| Crystal | Symmetry | Case | Functional | Density of states within about 0.2 eV of the Fermi level [states/eV per atom] |
|---|---|---|---|---|
| CoPtGeSi | P21 | (100) surface, 9.6 Å film | optB86b-vdW | 0.554 |
| hcp Rh(11-20) surface | - | 6.8 Å thick | DFT-LDA | 2.007 |